DFT results

1. ordered AlSb0.5As0.5 [No. 115], substitutional Ta on the Al site, alloy with an ordered atomic arrangement: r2SCAN+rVV10 Q_Bader(Ta), q = +2 1.39 e, Q_Bader(Ta), q = +1 1.28 e, Q_Bader(Ta), q = 0 1.13 e